Computed values

At the HISS level, Sc4P3N (space group Pm-3m) shows an elastic Debye temperature θ<sub>D</sub> of 645.1 K.
At the DFT (PBEsol) level, cubic CaHfF<sub>6</sub> (remark: doubtful: two programs disagree under PBEsol; without LO-TO splitting) shows a maximum zone-center phonon frequency (no LO-TO splitting) of 631 1/cm.